First-principles data

gas-phase dissociation Ru(allyl)(CO)3⁺ → Ru(allyl)(CO)2 + CO⁺ by ωB97M-V//ωB97X-D3(BJ) (remark: not checked against measurements) => dissociation energy (T = 0 K) 8.57 eV
the gas-phase dissociation InBr3(PMe3)⁺ (in loosely held pieces) → InBr3⁺ + PMe3 by ωB97M-V//ωB97X-D3(BJ) (remark: not checked against measurements) => dissociation energy (T = 0 K) 2.85 eV